Relaxed structures from a DFT study of NH2NH adsorbed on Pt(111)

They can include metastable forms and reference structures, such as a clean host or a free molecule. Learned potentials proposed many of the starting structures, and made any amorphous part.

A slab (H3N2Pt76), relaxed in rev-vdW-DF2 with the first 38 atoms held:
81
Lattice="12.1874 0 0 -6.0937 10.5546 0 0 0 22.5" pbc="T T F"
Pt 0 0 6
Pt 4.811 0.555 6
Pt 9.622 1.111 6
Pt 2.245 1.667 6
Pt 7.056 2.222 6
Pt -0.321 2.777 6
Pt 4.49 3.333 6
Pt 9.301 3.889 6
Pt 1.924 4.444 6
Pt 6.735 5 6
Pt -0.641 5.555 6
Pt 4.169 6.111 6
Pt -3.207 6.666 6
Pt 1.604 7.222 6
Pt 6.414 7.777 6
Pt -0.962 8.333 6
Pt 3.849 8.888 6
Pt -3.528 9.444 6
Pt 1.283 9.999 6
Pt 3.207 0.37 8.283
Pt 8.018 0.926 8.283
Pt 0.641 1.481 8.283
Pt 5.452 2.037 8.283
Pt 10.263 2.592 8.283
Pt 2.886 3.148 8.283
Pt 7.697 3.703 8.283
Pt 0.321 4.259 8.283
Pt 5.132 4.814 8.283
Pt -2.245 5.37 8.283
Pt 2.566 5.925 8.283
Pt 7.377 6.481 8.283
Pt 0 7.036 8.283
Pt 4.811 7.592 8.283
Pt -2.566 8.147 8.283
Pt 2.245 8.703 8.283
Pt -5.132 9.258 8.283
Pt -0.321 9.814 8.283
Pt 4.49 10.369 8.283
Pt 6.428 0.739 10.534
Pt 11.249 1.288 10.537
Pt 3.844 1.858 10.53
Pt 8.668 2.405 10.53
Pt 1.284 2.958 10.536
Pt 6.099 3.517 10.534
Pt -1.281 4.069 10.542
Pt 3.522 4.637 10.537
Pt 0.959 5.747 10.535
Pt 5.775 6.293 10.54
Pt 3.198 7.414 10.538
Pt 5.459 9.072 10.538
Pt -1.921 9.631 10.544
Pt 2.891 10.175 10.531
Pt 1.634 0.15 10.611
Pt 8.354 5.205 10.588
Pt -1.607 6.861 10.569
Pt -4.156 7.962 10.568
Pt 0.603 8.516 10.611
Pt 4.854 0.65 12.795
Pt 9.655 1.103 12.831
Pt 7.078 2.233 12.838
Pt -0.303 2.78 12.85
Pt 4.479 3.365 12.834
Pt 1.923 4.472 12.841
Pt -0.621 5.546 12.814
Pt 4.158 6.129 12.836
Pt -3.281 6.474 12.85
Pt 6.399 7.781 12.815
Pt 3.867 8.9 12.844
Pt -0.005 0.018 12.856
Pt 2.247 1.752 12.855
Pt 9.326 3.803 12.854
Pt 6.67 4.963 12.852
Pt 1.638 7.228 12.853
Pt -0.857 8.41 12.893
Pt -3.538 9.567 12.893
Pt 1.353 10.045 12.854
N -2.345 8.648 14.338
N -2.898 7.366 14.734
H -2.1 9.218 15.159
H -2.206 6.824 15.269
H -3.769 7.496 15.267

A slab (H3N2Pt76), relaxed in rev-vdW-DF2 with the first 38 atoms held:
81
Lattice="12.1874 0 0 -6.0937 10.5546 0 0 0 22.5" pbc="T T F"
Pt 0 0 6
Pt 4.811 0.555 6
Pt 9.622 1.111 6
Pt 2.245 1.667 6
Pt 7.056 2.222 6
Pt -0.321 2.777 6
Pt 4.49 3.333 6
Pt 9.301 3.889 6
Pt 1.924 4.444 6
Pt 6.735 5 6
Pt -0.641 5.555 6
Pt 4.169 6.111 6
Pt -3.207 6.666 6
Pt 1.604 7.222 6
Pt 6.414 7.777 6
Pt -0.962 8.333 6
Pt 3.849 8.888 6
Pt -3.528 9.444 6
Pt 1.283 9.999 6
Pt 3.207 0.37 8.283
Pt 8.018 0.926 8.283
Pt 0.641 1.481 8.283
Pt 5.452 2.037 8.283
Pt 10.263 2.592 8.283
Pt 2.886 3.148 8.283
Pt 7.697 3.703 8.283
Pt 0.321 4.259 8.283
Pt 5.132 4.814 8.283
Pt -2.245 5.37 8.283
Pt 2.566 5.925 8.283
Pt 7.377 6.481 8.283
Pt 0 7.036 8.283
Pt 4.811 7.592 8.283
Pt -2.566 8.147 8.283
Pt 2.245 8.703 8.283
Pt -5.132 9.258 8.283
Pt -0.321 9.814 8.283
Pt 4.49 10.369 8.283
Pt 1.616 0.179 10.537
Pt 6.417 0.731 10.543
Pt 11.231 1.303 10.538
Pt 3.853 1.83 10.538
Pt 8.667 2.402 10.538
Pt 1.288 2.956 10.545
Pt 6.093 3.505 10.54
Pt 3.528 4.621 10.537
Pt 8.339 5.169 10.534
Pt 5.776 6.286 10.54
Pt 3.22 7.404 10.521
Pt -4.171 7.961 10.53
Pt 5.458 9.074 10.537
Pt 2.892 10.18 10.54
Pt -1.267 4.098 10.591
Pt 0.958 5.734 10.562
Pt -1.601 6.848 10.551
Pt 0.637 8.511 10.565
Pt -1.897 9.586 10.609
Pt 0.003 0 12.835
Pt 4.816 0.569 12.844
Pt 9.636 1.111 12.836
Pt 2.254 1.662 12.839
Pt 7.061 2.214 12.837
Pt -0.307 2.756 12.848
Pt 4.5 3.326 12.836
Pt 9.285 3.87 12.842
Pt 1.951 4.427 12.838
Pt 6.724 4.988 12.835
Pt 4.184 6.101 12.836
Pt -3.265 6.654 12.793
Pt 1.676 7.224 12.795
Pt 6.407 7.78 12.833
Pt 3.869 8.89 12.837
Pt -3.547 9.448 12.836
Pt 1.305 10.009 12.83
Pt -0.647 5.538 12.912
Pt -0.966 8.326 12.968
N -0.743 6.256 14.911
N -0.706 7.691 14.903
H 0.269 7.935 15.137
H -1.662 5.956 15.258
H 0.011 5.846 15.478
